Formula & Space group & Case & Functional & Result \\
\hline
triclinic BaSrPrNbO6(1-10) surface & P-1 & slab: large & the study of adsorption in HSE06+D4 (starting from r2SCAN's structures) & HSE06-D4 adsorption energy of CO -0.44 eV \\
monoclinic AgGeSiP3(001) surface & Cm & - & the study of adsorption in HSE06+D4 (starting from r2SCAN's structures) & HSE06-D4 adsorption energy of CO -0.43 eV \\
trigonal Cu4S3I(11-20) surface & P3m1 & slab: large & the study of adsorption in HSE06+D4 (starting from r2SCAN+rVV10's structures) & HSE06-D4 adsorption energy of CO -0.68 eV \\
orthorhombic ScPtGa(210) surface & Pnma & - & the study of adsorption in HSE06+D4 (starting from r2SCAN's structures) & HSE06-D4 adsorption energy of CO -1.36 eV \\
orthorhombic Na2UO2(BO3) & Cmcm & (100) slab & the study of adsorption in HSE06+D4 (starting from r2SCAN's structures) & HSE06-D4 adsorption energy of CO -0.47 eV \\
chalcopyrite AgAlS2(110) surface & I-42d & - & the study of adsorption in HSE06+D4 (starting from r2SCAN's structures) & HSE06-D4 adsorption energy of CO -0.66 eV \\
Ti3ZnB4 & P-6m2 & (0001) surface & the study of adsorption in HSE06+D4 (starting from r2SCAN's structures) & HSE06-D4 adsorption energy of CO -3.773 eV \\
tetragonal ordered AgGa0.5Al0.5Te2(110) surface & I-4 & - & the study of adsorption in HSE06+D4 (starting from r2SCAN+rVV10's structures) & HSE06-D4 adsorption energy of CO -0.42 eV \\
Zn4Se3S & R3m & (11-20) surface & the study of adsorption in HSE06+D4 (starting from r2SCAN's structures) & HSE06-D4 adsorption energy of CO -0.40 eV \\
AuCd-type MoPt(001) surface & - & - & the study of adsorption in HSE06+D4 (starting from r2SCAN's structures) & HSE06-D4 adsorption energy of CO -1.94 eV \\
tetragonal CsZn4As3(001) surface & P4/mmm & - & the study of adsorption in HSE06+D4 (starting from r2SCAN's structures) & HSE06-D4 adsorption energy of CO -0.23 eV \\
monoclinic NaSbI4(100) surface & P2/c & slab: large & the study of adsorption in HSE06+D4 (starting from r2SCAN+rVV10's structures) & HSE06-D4 adsorption energy of CO -0.10 eV \\
ε-VO(PO4) & Cc & (010) slab & the study of adsorption in HSE06+D4 (starting from r2SCAN's structures) & HSE06-D4 adsorption energy of CO -0.90 eV \\
hexagonal La3ZnAlS7(10-10) surface & P63 & - & the study of adsorption in HSE06+D4 (starting from r2SCAN's structures) & HSE06-D4 adsorption energy of CO -0.48 eV \\
orthorhombic Bi2SeS2(100) surface & Pnma & slab: large & the study of adsorption in HSE06+D4 (starting from r2SCAN+rVV10's structures) & HSE06-D4 adsorption energy of CO -0.16 eV \\
monoclinic YCu2Te3(20-1) surface & C2/m & - & the study of adsorption in HSE06+D4 (starting from r2SCAN's structures) & HSE06-D4 adsorption energy of CO -0.57 eV \\
orthorhombic CsI7(110) surface & Cmcm & - & the study of adsorption in HSE06+D4 (starting from r2SCAN+rVV10's structures) & HSE06-D4 adsorption energy of CO -0.13 eV \\
melilite-type Ba2MnGe2O7(001) surface & - & - & the study of adsorption in HSE06+D4 (starting from r2SCAN's structures) & HSE06-D4 adsorption energy of CO -0.36 eV; HSE06-D4 adsorption energy of H2O -1.10 eV; CO adsorption energy minus H2O adsorption energy using HSE06 with Grimme's D4 dispersion correction 0.74 eV \\
Ag2InGaO4 & P2/m & (11-1) surface, slab: large & the study of adsorption in HSE06+D4 (starting from r2SCAN's structures) & HSE06-D4 adsorption energy of CO -0.36 eV \\
stannite Cu2CdGeSe4 & I-42m & (110) surface, slab: large & the study of adsorption in HSE06+D4 (starting from r2SCAN's structures) & HSE06-D4 adsorption energy of CO -0.87 eV \\
stannite-type CuZn2InSe4(102) surface & - & - & the study of adsorption in HSE06+D4 (starting from r2SCAN's structures) & HSE06-D4 adsorption energy of CO -0.67 eV \\
orthorhombic Y4CuTe3(201) surface & Cmmm & - & the study of adsorption in HSE06+D4 (starting from r2SCAN's structures) & HSE06-D4 adsorption energy of CO -2.07 eV \\
cubic ordered Cd0.25Zn0.75S(100) surface & P-43m & - & the study of adsorption in HSE06+D4 (starting from r2SCAN's structures) & HSE06-D4 adsorption energy of CO -0.28 eV \\
trigonal Bi4CdTe7(0001) surface & P-3m1 & - & the study of adsorption in HSE06+D4 (starting from r2SCAN+D4's structures) & HSE06-D4 adsorption energy of CO -0.24 eV \\